Computed values

When the first intermediate in the aqueous cleavage of the Si-O bond of Si(OSiH$_3$)F$_2$-OSiH$_3$ (a cluster model of SiO$_2$) by acid hydrolysis with H$_3$O⁺ (1 further explicit water, etchant at 1 mol/L, associative path; at this point: adduct) is calculated with B3LYP-D4/C-PCM, the Si–O_LG distance (LG: leaving group) is 1.617 angstrom.

When the second intermediate in the aqueous cleavage of the Si-O bond of Si(CH2OH)(OH)2-OSiH3 (a cluster model of a low-k film or a silane's monolayer) by HF (3 further explicit waters, etchant at 1 mol/L, associative path; at this point: adduct) is calculated with B3LYP-D4/C-PCM, the Si–O_LG distance (LG: leaving group) is 1.939 angstrom, the Si–F bond distance (new bond) is 1.715 angstrom and the entering group–reaction centre–leaving group bond angle is 177 deg.

When the intermediate in the aqueous cleavage of the Si-O bond of Si(GeH3)3-OH (a cluster model of SiGe) by acid hydrolysis with H3O⁺ (3 further explicit waters, etchant at 1 mol/L, associative path; at this point: adduct) is calculated with B3LYP-D4/C-PCM, the Si–O_LG distance (LG: leaving group) is 2.269 angstrom.

We ran B3LYP-D4/C-PCM on the third transition state in the aqueous cleavage of the Si-O bond of Si(OH)2F-OH by water (3 further explicit waters, in pure water, associative path; at this point: H transfer) and found that its Si–O_LG distance (LG: leaving group) is 1.789 angstrom and its unsigned wavenumber of the imaginary mode is 270 cm⁻¹.